According to r2SCAN-D4//ωB97X-D3(BJ), the gas-phase ion-pair formation e⁻ + CrCp(CO)(NO) → CrCp(NO)⁻ + CO⁺ + e⁻ (remark: not checked against measurements) has a reaction threshold energy from thermochemistry at 0 K of 14.21 eV.
According to harmonic transition-state theory on rev-vdW-DF2, the reaction AlH(CH₃)₂* → AlH(CH₃)* + CH₃* on Al/Rh-terminated RhAl(110) precovered with 11.9 F per nm² (1.01 nm² cell) (remark: this method missed its lab check on clean surfaces' barriers; the surface itself rearranges; an adsorbed state may be short-lived; it may split as it lands; the layer has a lower arrangement that the search missed; may include a further rebuilding of the surface; may be too fast, as any rise to the separated fragments isn't counted) has a log10 k_fwd (s⁻¹) at 200 °C of 10.8, a log10 k_fwd (s⁻¹) at 300 °C of 11.2 and a log10 k_fwd (s⁻¹) at 400 °C of 11.5.
At the binary-encounter-Bethe (BEB) theory on G0W0 levels//ωB97X-D3(BJ) level, gaseous AlMe3(NMe3) (name: trimethyl(trimethylamine)aluminium) (remark: not checked against measurements) shows an electron energy at the peak of the ionisation cross section of 70 eV.
According to r2SCAN+rVV10, a single C adatom on Ir(110) (remark: this method missed its lab check on barriers; the program warned about an electronic state; the slab's magnetism may be an artefact) has a surface migration energy by the hopping mechanism, easiest direction of 0.894 eV.
According to r2SCAN, the (B_Si–La_Hf) defect complex in zircon-type HfSiO₄ (in its lowest form at each charge) (remark: the supercell may bias an open shell's anisotropy; not checked against measurements) has a biaxial strain coefficient of the formation energy ((001) plane, tensile strain positive) in charge state -1, Fermi energy at the valence-band maximum of -195 meV/%, a rate of change of the formation energy with uniaxial-stress tensile strain along [100], q = -1, Fermi energy at the valence band edge, lowest value over orientations of -99 meV/% and a strain coefficient of the formation energy (tension positive) for uniaxial loading along [100] with free lateral relaxation, most positive over orientations, charge -1, Fermi level at E_V of -86 meV/%.
According to RPBE on r2SCAN geometries, vacancy-assisted gallium migration in Ru₂Al₃ [I4/mmm, tetragonal] (on Ru's site, paired with a vacancy of Ru) (remark: not checked against measurements; an upper bound; activation energies built on it missed their lab check) has an activation energy for migration within the (001) plane of 3.09 eV, an upper bound on the migration barrier for three-dimensional diffusion of 5.92 eV and a peak energy of the highest impurity–vacancy exchange step, measured from the most strongly bound impurity–vacancy pair of 2.11 eV.
At the r2SCAN+rVV10 level, the etch step (*NH)2(*O)SiF + HF(g) + NH3(g) → (*NH)2SiF2 + *OH + NH3(g) (HF breaking the Si-O back bond, with NH3 as the proton's relay; NH in place of two of the site's O neighbours) on hydroxylated (101) face of α-cristobalite (SiO₂) bearing 4.9 Q³ silanols per nm² (1.63 nm² cell) (remark: the saddle covers only a later part of the step; so low a frequency is only rough) shows a lower bound for the imaginary wavenumber at the transition state of 112 cm^-1.
At the r2SCAN level, an O atom (bonded to 1 Ga and 2 Zn; 3.38 Å from the defect) at an O vacancy (charge +2; the missing O was bonded to 4 Zn; nearest metals Zn at 1.8 Å, Zn at 2.1 Å, Zn at 2.4 Å, Zn at 2.5 Å and Ga at 3.0 Å) in amorphous ternary oxide containing gallium and zinc in a mole ratio of 1 to 1 (remark: not checked against measurements; a learned potential made the glass; without the cell's charged background, about 0.2 eV higher per unit of positive charge; with the core hole its sign may differ) shows a ΔE_B(O 1s, initial state) with respect to the pristine-film O average of 0.27 eV and an initial-state ΔBE(O 1s) vs. the same atom without the defect of 0.20 eV.
According to RPBE + harmonic transition-state theory on rescaled rev-vdW-DF2 geometries and vibrations, inward transport of C at the Al-terminated γ-TiAl(110) surface (indices of the four-atom cell, 1.5 C atoms/nm², from its most stable site on the surface to that up to 2.15 Å deep) (remark: not checked against measurements) has a rate constant at 200 °C expressed as log₁₀(k/s⁻¹) of -1.7, a rate constant at 300 °C expressed as log₁₀(k/s⁻¹) of 0.9 and a rate constant at 400 °C expressed as log₁₀(k/s⁻¹) of 2.7.
At the G0W0@r2SCAN + r2SCAN relaxation energies level, Br on O's site in ferroelectric LiNbO3 [R3c] (remark: an unsure finite-size correction; the host's gap is unsure; not converged with the cell's size; not checked against measurements) shows a (+7/+5) defect level above the top of the valence band of 1.02 eV.
At the rev-vdW-DF2 level, cyclo-CH(SiI₃)CHCHCHCH_ads at the Si/Ti-terminated Ti₅Si₃(0001) surface (remark: the program warned about an electronic state; some starts fell apart, so it may be short-lived) shows a max. C-C bond length (adsorbate) of 1.53 Å.
At the HISS + one-dimensional multiphonon theory with HSE06 coupling level, the C_O defect in hexagonal La₂O₃ (net spin 1 μB at charge +5 and 0 μB at charge +4, in a metastable form at charge +4) (remark: one charge is never the lowest (negative U); an unsure charge correction; other routes probably dominate; such values missed their lab check badly, and real capture can be far faster) shows a direct nonradiative multiphonon electron capture cross section at room temperature, initial charge state +5 of 2.1e-17 cm².
According to rev-vdW-DF2, a bilayer of WSiGeN4 (N-Si-N-W-N-Ge-N from the bottom) on WSiGeN4 (N-Ge-N-W-N-Si-N from the bottom) sliding from AbBcBbA BcCaCcB to AbBcBbA CaAbAaC stacking (sites lettered from the bottom, anions in capitals) (remark: not checked against measurements) has a lattice parameter fixed to that of the isolated monolayer of 2.959 Å, a change in the electrostatic potential rise from the vacuum below to the vacuum above of -337.4 mV, a switchable out-of-plane polarization P_2D (half the absolute change in dipole per area) of 1.494 pC/m, a max. interlayer shear stress of 516 MPa, a 2D elastic tensor component C11 of one layer of 506.7 N/m and a 2D elastic tensor component C12 of one layer of 146.4 N/m.
At the r2SCAN+rVV10 level, a single Nb adatom on Cu(111) (remark: this method missed its lab check on metal adatoms) shows an energy change on adsorbing an isolated atom on the surface (negative if bound) of -3.423 eV.
According to transition-state theory on RPBE//r2SCAN+rVV10, the reaction Ga(CH3)3(g) → Ga(CH3)2* + CH3* (dissociative adsorption; Ga(CH3)2 goes to the N atom and CH3 to the Ga atom) at two bonded surface atoms (bare Ga and bare N) on clean (10-10)-oriented GaN with a lone scandium atom in the closest of the like top-layer sites not bonded to the reaction site (1.32 nm² cell) (remark: r2SCAN+rVV10 missed its lab check on barriers) has a log10 of the rate constant in s⁻¹ from the adsorbed state at 700 °C of 12.1, a log10 of the rate constant in s⁻¹ from the adsorbed state at 900 °C of 12.2 and a log10 of the rate constant in s⁻¹ from the adsorbed state at 1100 °C of 12.2.
According to LDA, Mg-Si co-doped wurtzite Al₀.₇₅Sc₀.₂₅N with 8.33% Mg and 8.33% Si on the cation sites (stress-free, one quasi-random Al28Sc12Si4Mg4N48 cell, uniform polarization reversal through the layered hexagonal structure) (remark: the same calculation in r2SCAN+rVV10 missed its lab check; real films switch at far lower fields) has an intrinsic coercive field from the maximum slope of the switching path, forward of 12.6 MV/cm and an intrinsic coercive field from the maximum slope of the switching path, backward of 12.7 MV/cm.
At the PBEsol on rescaled r2SCAN geometries level, cleavage along the (101) plane of IrO₂ [P4₂/mnm, tetragonal] (rutile-type structure, cut between atomic planes 0.99 Å apart, with O outermost on both sides) (remark: not checked against measurements) shows a relaxed cleavage energy (sum over both faces, 1×1 cell) of 3.86 J m-2, a sum of the unrelaxed surface energies of the two cleavage faces (γ_1 + γ_2) of 4.51 J m-2 and a σ_max of the rigid traction–separation curve (estimated at the r²SCAN peak position) of 47.4 GPa.
According to r2SCAN, polar orthorhombic ZrO₂ (space group Pca2₁) ((101) film at -3% biaxial strain, uniform polarization reversal through the tetragonal structure) (remark: not checked against measurements) has a P_s = ΔP/2 along the c axis of 58.5 μC cm⁻².
At the HISS level, F on O's site in amorphous In-Zn oxide (In:Zn = 1:2) (at an O site originally bonded to Zn at 1.95 Å, In at 2.15 Å, In at 2.23 Å, Zn at 2.46 Å, In at 2.48 Å, Fermi level at the conduction band minimum, against ½F2 and ½O2) (remark: a learned potential made the glass; not checked against measurements; one site in one model) shows a defect formation energy, q = +1 of -1.64 eV.
According to PBEsol on r2SCAN geometries, vacancy-assisted tin migration in ZrSi₂ [Cmcm, orthorhombic] (on Si's site, paired with a vacancy of Si, axes c < a < b) (remark: the same calculation in r2SCAN missed its lab check) has a Q at fixed vacancy concentration of 0.89 eV.
At the r2SCAN ΔSCF on r2SCAN+rVV10 geometries level, an S atom (bonded to 2 O, and to Ti of the surface) of intact adsorbed SO2 on TiN(100) (clean surface) (coverage 0.86 per nm²) (remark: its lab check passed, but had no case like this) shows a S 2p3/2 BE (vs. E_F, one-point calibration to experiment) of 164.60 eV.
At the r2SCAN level, cleavage along the (01-12) plane of SiC [P6₃mc, hexagonal] (4H polytype, a corrugated cut whose sides interlock by 0.10 Å, with C outermost on one side and Si on the other) (remark: on a k-mesh that may miss the band edges) shows a calculated band gap at a rigid opening of 1.05 Å of 0.18 eV, a calculated band gap at a rigid opening of 1.4 Å of 0.00 eV, a calculated band gap at a rigid opening of 1.9 Å of 0.07 eV, a calculated band gap at a rigid opening of 2.6 Å of 0.00 eV and a calculated band gap at a rigid opening of 3.6 Å of 0.11 eV.
According to rev-vdW-DF2, a SnSe₂-supported ZrSSe layer (S-Zr-Se upward) in AbC BaC registry (sites lettered from the bottom, anions in capitals, strained to a common lattice) (remark: not checked against measurements; sensitive to the choice of valence shells) has a stacking energy with respect to AbC AcB of -13.50 meV per unit cell and a d_int (distance between the layers' facing atomic planes) of 2.988 Å.
At the r2SCAN+rVV10//rev-vdW-DF2 level, NH₂ on the Ru(10-15) surface at a p-cymene precoverage of 0.6 molecules nm⁻² (1.69 nm² cell, cymene: p-cymene) (remark: the same calculation in rev-vdW-DF2 missed its lab check on clean surfaces; the search may have missed a lower arrangement of the layer) shows a formation energy with NH₃(g) and H₂(g) as reference states of -1.33 eV.